Computed values

We ran r2SCAN on rhombohedral Si5Ge3Sn2 (R3m) (at 1 GPa) and found that its volume strain εV is -1.339 %. When SrB2PtO6 (R-3) (at 4 GPa) is calculated with r2SCAN, the volume strain εV is -3.017 %.